Computed values

Compound & Space group & Method & Result \\
\hline
Mn$_{4}$Pt$_{15}$Sn & P4/mmm, tetragonal & r2SCAN meta-GGA & mean Mn Bader volume 9.6 Å3; mean Pt Bader volume 16.9 Å3; mean Sn Bader volume 13.3 Å3 \\
C12H14IN6O2S & P-1 & r²SCAN+rVV10 & mean C Bader volume 9.4 Å3; mean H Bader volume 4.5 Å3; mean O Bader volume 17.9 Å3; mean N Bader volume 16.5 Å3; mean S Bader volume 4.8 Å3; mean I Bader volume 55.6 Å3 \\